At the r2SCAN with semicore states level, a Ga atom (bonded to 4 O at 1.81 to 1.99 Å) in amorphous indium gallium zinc oxide with an atomic ratio of In:Ga:Zn = 1:4:1 (melt-quench model no. 4, without defects) (remark: such values missed their lab check; a learned potential made the glass) shows a ⁷¹Ga quadrupole coupling constant (C_Q) of 32.8 MHz.
At the TASK on r2SCAN geometries level, Sb-doped anatase TiO$_{2}$ (I41/amd) with 1.56% of the Ti sites substituted (4.6×10²⁰ cm⁻³) (neutral dopants in a periodic supercell, undoped r2SCAN lattice parameters, without SOC) (remark: not checked against measurements) shows a Fermi level position above the CBM of 0.196 eV.